Calculated properties

Q: What does optB88-vdW give for Sr2TiNbO6 in P4/mmm (+2.4% uniaxial strain along [110])?
A: The mean density of states in a window of roughly ±0.2 eV centred on E_F is 0.201 states/eV per atom.

Q: What does r2SCAN+rVV10 give for a nanosheet of VHfS₄?
A: The mean density of states in a window of roughly ±0.2 eV centred on E_F is 0.282 states/eV per atom, the DOS spin polarization near E_F is 92.34 % and the maximum local spin moment is 1.250 Bohr magnetons.

Q: What does GGA-PBEsol give for VTaO4 in I-4m2 (-1% biaxial strain in the (110) plane)?
A: The mean density of states in a window of roughly ±0.2 eV centred on E_F is 0.519 states/eV per atom, the DOS spin polarization near E_F is 91.13 %, the maximum local spin moment is 1.752 Bohr magnetons, the energy relative to the unstrained structure is 1.720 meV atom⁻¹ and the average of the two in-plane principal stresses (tension taken as positive) is -1.718 GPa.

Task: estimate the WC result for fluorite-type Sn₂Pt in Fm-3m.
Answer: mean density of states in a window of roughly ±0.2 eV centred on E_F 0.343 states/eV per atom and mean Fermi velocity ⟨v_F⟩ 9.026 10⁵ m/s